Simulation summary

Formula  System  Method  Remark  Rate of change of the formation energy with equibiaxial tensile strain in (001), charge -1, Fermi level at the top of the valence band [meV/%]  Strain sensitivity of the defect formation energy under [100] uniaxial tensile stress, signed minimum over orientations (q = -1, Fermi level at VBM) [meV/%]  Formation energy change per unit tensile strain under [100] uniaxial stress, highest value over orientations, q = -1, EF at the valence band maximum [meV/%]
beta-silicon nitride  nearest-neighbor Mg_Si–C_Si pair, in its lowest form at each charge  r2SCAN  the supercell may bias an open shell's anisotropy; not checked against measurements  -233  -178  57